Computed values

Crystal  Case  Functional  Remark  Energy relative to 0.75 perovskite BaTiO3 + 0.25 perovskite BaZrO3 [meV per formula unit]
a (001) superlattice of perovskite BaTiO3 and BaZrO3  3 and 1 cation planes in turn, stress-free  DFT (PBEsol)  not checked against measurements  33.0